Crystal & Symmetry & System & Method & Remark & Result \\
\hline
α-cristobalite SiO$_{2}$(101) with an initial single-silanol density of 4.9 nm⁻², following HF adsorption at 2.5 nm⁻² & - & removal of one surface atom as H2O(g), surface unit cell of 1.63 nm² & HSE06//r2SCAN+rVV10 & not checked against measurements; an upper bound & lowest removal energy found among the sites, with any ligands supplied by the surface 0.67 eV \\
aluminum interstitial in amorphous SrTiO$_{3}$ & - & charge state +3, E$_{F}$ at midgap, averaged over the lowest-energy site of each cell & PBEsol on r2SCAN geometries & not checked against measurements; a learned potential made the glass & E$_{sol}$ (ref. bulk Al) -3.84 eV; solution energy relative to a free Al atom -7.64 eV \\
Ti(NMe2)4 adsorbed on amorphous InGaZnO4 with 6.9 OH per nm² & - & associative (non-dissociative) adsorption at 0.86 nm⁻² & ωB97M-V//r2SCAN+rVV10 & not checked against measurements; one small patch, and a learned potential made the glass; the surface is metastable, as it has a lower form & adsorption energy E$_{ads}$ (negative = exothermic) -2.27 eV \\
ScSi & Cmcm & (021) surface, outer planes as cut: Si/Si/Sc/Sc at depths of 0.0/0.5/1.6/1.8 Å, axes: 4.0 × 9.9 × 3.7 Å & rev-vdW-DF2 & not checked against measurements & specific surface energy (at mid-range chemical potentials) 2.17 J m-2; specific surface energy (Si-poor limit) 2.53 J m-2; specific surface energy (Si-rich limit) 1.81 J m-2 \\
adsorbate-free Cu (111) facet & - & surface Cu atom (bonded to 9 Cu, and to O of the adsorbate; 0.1 Å above the adsorbate-free surface's top heavy atom) beside intact adsorbed acetone, surface coverage 1.14 nm⁻² & r2SCAN ΔSCF on r2SCAN+rVV10 geometries & - & binding energy of the Cu 2p3/2 photoemission line (zero at the Fermi level, calibrated using one measured line) 932.46 eV; ΔBE(Cu 2p3/2) vs. the substrate peak -0.34 eV; Cu 2p3/2 XPS shift due to initial-state effects, measured from the substrate's own peak -0.29 eV; core-hole screening contribution to the Cu 2p3/2 BE shift relative to the substrate signal -0.05 eV \\
gaseous tris(diethylamido)gallium (Ga(NEt2)3) & - & C atom (bonded to 3 H and C; one of 6 alike), one molecule in free space & RPBE ΔSCF on r2SCAN+rVV10 geometries & its lab check passed, but lacked some of these elements & C 1s core ionization energy (vacuum-level reference, calibrated using one measured peak) 290.01 eV; ΔBE(C 1s) vs. gas-phase CH$_{4}$ (reference C bonded to 4 H) -0.83 eV \\
interstitial H at the Σ5 (310)[001] symmetric tilt grain boundary in bcc Mo & - & GB coverage: 1 H/(0.31 nm²), loading: tension along the GB normal, T: 0 K, lateral lattice: fixed, bicrystal: 52 sites, min. width: 5.2 Å, GB spacing: 13 Å & r2SCAN & not checked against measurements & relative change in ideal tensile strength σ$_{max}$ from the clean-boundary value -12.1 % \\
a-Si$_{3}$N$_{4}$ with an areal density of 4.3 per nm² for NH$_{2}$ and 4.3 per nm² for NH & - & reaction EtSH → SEt* + H* (by S-H scission, opening one of the surface's Si-N bonds; EtSH = ethanethiol), 1.16 nm² surface unit cell & rev-vdW-DF2//r2SCAN+rVV10 & not checked against measurements; its edge-sharing tetrahedra may be unusually reactive; one patch of a glass that a learned potential made; the slab has a lower form & energy change of reaction from isolated reactants to adsorbed products -0.50 eV \\
hydrogen-passivated Si$_{0.5}$Ge$_{0.5}$(100)-2×1 surface with a single H bonded to every dimer atom & - & etch step (*Ge)(*GeH)(*Si)SiH + HF(g) → (*Ge)(*GeH)SiHF + *SiH (HF breaking the Si-Si back bond), target Si bound before the step to H at 1.49 Å, another Si at 2.36 Å and two Ge neighbours at 2.40 and 2.45 Å, 2.36 Å bond severed, in-plane cell area 1.22 nm² & RPBE//r2SCAN+rVV10 & r2SCAN+rVV10 missed its lab check on barriers; one random arrangement of the alloy & E$_{a}$ (from the adsorbed state) 1.66 eV; E$_{TS}$ (relative to separated reactants) 1.69 eV; E$_{a}$,rev 1.92 eV; overall energy barrier (largest rise from any state to a later one) 1.69 eV \\
gas-phase reaction Ge(CH2SiMe3)Cl3 → GeCl3 + CH2SiMe3 & - & - & PBE0-D3(BJ) & - & length of the Ge-C bond to the dissociating ligand before dissociation 1.913 Å; cumulative Wiberg-Mayer bond order of the leaving ligand to the remaining fragment 0.91; relaxed bond force constant k$_{relaxed}$ for the bond that dissociates 271 N/m; net Bader charge on the leaving group in the reactant -0.22 e; electronic dissociation energy with fragments kept at their geometries in the reactant 373 kJ mol⁻¹ \\
(2×1)-reconstructed Si(100) surface with each dimer atom capped by one F & - & F atom (bonded to Si of the surface; one of 2 alike) of reacted F2 (split into 2 × F (on Si)), surface coverage 0.85 nm⁻² & HSE06 ΔSCF on r2SCAN+rVV10 geometries & other products may be lower & F 1s XPS binding energy referred to the vacuum level of the surface before adsorption and calibrated to a single measured peak 692.07 eV \\
rhombohedral Sb2Te3 & R-3m & interstitial Mo & r2SCAN+rVV10 with HSE06 band edges & a lower state may be missing; a further charge may be stable; a charge may not be stable; this method missed its lab check & highest stable charge state 2 e; lowest stable charge state 0.00 e \\
V2B3 & Cmcm & - & r2SCAN & not checked against measurements & area fraction of open FS sheets 93 %; S$_{h}$,closed/S$_{FS}$ (area ratio, closed hole pockets to total Fermi surface) 4 %; closed electron pocket share of the Fermi surface area 3 % \\
bare wurtzite ZnO(10-10) & - & etch step CHF3(g) → CHF2 (on 1 O) + F (on 2 Zn) (CHF3 breaking its C-F bond), 1.34 nm² cell & transition-state theory on HSE06-D3(BJ)//r2SCAN+rVV10 & not checked against measurements; a lower path may exist & log10 of the forward rate per vacant site (s⁻¹) from the gas at a reactant partial pressure of 1 Torr and 25 °C -30.9; log10 of the forward rate per vacant site (s⁻¹) from the gas at a reactant partial pressure of 1 Torr and 250 °C -16.8; log10 of the forward rate per vacant site (s⁻¹) from the gas at a reactant partial pressure of 1 Torr and 600 °C -9.0; decadic logarithm of the barrier-crossing rate constant in s⁻¹ from the adsorbed state at 25 °C -27.3; decadic logarithm of the barrier-crossing rate constant in s⁻¹ from the adsorbed state at 250 °C -10.2; decadic logarithm of the barrier-crossing rate constant in s⁻¹ from the adsorbed state at 600 °C -1.1 \\
bare C54-TiSi2(001) & - & MoO2Cl2 adsorbed on a full inhibitor layer of butanal (bound by butanal → C4H7O* + H*; 3.8 per nm²), less one molecule per cell,, 1.57 nm² cell & r2SCAN+rVV10 & the slab has a lower form & closest Mo···Si contact, Mo of the molecule to Si of the surface 2.48 Å; closest O···Ti contact, O of the molecule to Ti of the surface 1.83 Å; height of the precursor's Mo relative to the undisturbed layer's topmost non-H atom -2.6 Å; adsorbate net charge from Bader analysis -1.57 e \\
gas-phase dissociative electron attachment e⁻ + TiCp(NMe2) → Ti(NMe2) + Cp⁻ & - & - & ωB97M-V//ωB97X-D3(BJ) & not checked against measurements; a ground state's spin is unsure & thermodynamic threshold energy at 0 K 2.59 eV \\
short-circuited Pt(111)/wurtzite ZnO(0001)/Pt(111) capacitor & - & idealized single-domain stack with sharp interfaces, film of 8 cation planes, its in-plane lattice imposed on cubic close-packed Pt & r2SCAN+rVV10 & not checked against measurements & algebraically smaller principal strain of the electrode made commensurate with the film (compression negative) 0.4 %; major principal strain imposed on the electrode to fit the film (positive in tension) 0.4 % \\
RuAl(110) with 4.0 Cl per square nanometre adsorbed on its terrace & - & etch step *AlCl + *Cl → AlCl2(g) (the Al is an adatom, and takes Cl from the terrace), surface unit cell of 1.00 nm² & transition-state theory on r2SCAN+rVV10 & not checked against measurements; r2SCAN+rVV10's magnetism here may be an artefact; the products lie above the transition state & log10 k for crossing the barrier at 25 °C (k in s⁻¹) 6.5; log10 k for crossing the barrier at 250 °C (k in s⁻¹) 9.4; log10 k for crossing the barrier at 600 °C (k in s⁻¹) 10.9 \\
reaction C$_{2}$F$_{5}$(g) → CF$_{3}$(g) + CF$_{2}$(g) & - & parent molecule: pentafluoroethyl radical & r2SCAN-D4//ωB97X-D3(BJ) & not checked against measurements & dissociation energy at 0 K 2.56 eV \\
monoclinic gallium sesquioxide & - & complex formed by a Ga vacancy and N replacing O, charge +3, spin 1/2, on the Ga site with 4 O at a mean 1.84 Å and the O site with 3 Ga at a mean 1.91 Å, about Cs symmetry, nucleus: Ga with 5 O at 1.89 to 2.03 Å, 3.27 Å from the atom with the most spin, mean of 2 alike & PBEsol on HSE06 geometries & - & ⁶⁹Ga quadrupole coupling constant 18.2 MHz; site spin magnetisation (Voronoi-cell integration) 0.004 electrons \\
substrate-free HfO$_{2}$ film with a thickness of 5 cation layers, cut parallel to the (111) plane of the polar Pca21 crystal & - & bare slab, polar direction along c & one-shot HSE06 on r2SCAN+rVV10 orbitals and geometries & not checked against measurements; the k-mesh can miss a band edge & EA (bulk band edge, positive polar face) 0.81 eV; depth of the bulk conduction band minimum below the vacuum level of the negative polar face 3.04 eV \\
gas-phase unimolecular decomposition of the CF$_{3}$CHF cation to the CF$_{3}$ cation and neutral CHF & - & parent molecule: 1,2,2,2-tetrafluoroethyl radical & ωB97M-V//ωB97X-D3(BJ) & not checked against measurements & fragmentation energy at 0 K 3.25 eV \\
an O vacancy near the interface of amorphous HfO2 on amorphous In3GaZn2O8 & - & 6.3 Å into the amorphous In3GaZn2O8 from interface 2, total charge +1, reaction: H in the O vacancy → the vacancy + H on a nearby anion & r2SCAN + harmonic transition-state theory & one path at one site in one model; the products have a lower arrangement; only H's modes are counted; no tunnelling; not checked against measurements & k$_{H}$/k$_{D}$ for the reverse reaction at 125 °C 4.8; k$_{H}$/k$_{D}$ for the reverse reaction at 400 °C 2.6 \\
cubic CoSi (cobalt monosilicide) & P2$_{1}$3 & Pd replacing Co & r2SCAN & - & relaxation volume V$_{rel}$ calculated with a supercell of 216 lattice sites 6.5 Å³; distance from the point-defect atom to the closest silicon atom 2.39 Å; net atomic charge of the Pd defect atom from Bader analysis -0.95 e \\